ωB97X-D3(BJ) run on the transition state of the gas-phase protolysis Pt(acac)2 + N2H4 → Pt(NH2NH)(acac) + Hacac, singlet path; Hacac: acetylacetone (enol), acac: acetylacetonate finished: magnitude of ν_imag = 74 cm^-1, length of the additional Pt-H bond between the two reactants = 2.15 Å, Pt-H Mayer bond order (extra bond between the reactants) = 0.20, net Hirshfeld charge on the first reactant moiety = 0.12 e
ωB97X-D3(BJ) run on the transition state of the gas-phase oxidative addition Ir(acac)(CO)2 + N2H4 → Ir(acac)(NH2)2(CO)2, singlet path; acac: acetylacetonate (remark: spin-contaminated) finished: magnitude of ν_imag = 671 cm^-1, net Hirshfeld charge on the first reactant moiety = -0.10 e, magnitude of the net spin population on the first reactant's atoms = 0.36
ωB97X-D3(BJ) run on the transition state of the gas-phase oxidative addition Ir(acac)(CO) + N2H4 → Ir(acac)(NH2)2(CO), singlet path; acac: acetylacetonate (remark: spin-contaminated) finished: magnitude of ν_imag = 1364 cm^-1, net Hirshfeld charge on the first reactant moiety = -0.10 e, magnitude of the net spin population on the first reactant's atoms = 0.42
ωB97X-D3(BJ) run on transition state of the gas-phase silylation Rh(acac)3 + SiH4 → Rh(SiH3)(acac)2 + Hacac, singlet path; Hacac: acetylacetone (enol), acac: acetylacetonate finished: magnitude of ν_imag = 799 cm^-1, length of the additional Rh-H bond between the two reactants = 1.69 Å, Rh-H Mayer bond order (extra bond between the reactants) = 0.35, net Hirshfeld charge on the first reactant moiety = 0.00 e